DFT results

PBEsol run on NbCo3 in I4/mmm finished: DOS near EF (about ±0.2 eV) = 1.126 states/eV per atom, average electron speed at the Fermi level = 2.414 10⁵ m/s, maximum site-projected spin moment = 0.866 μB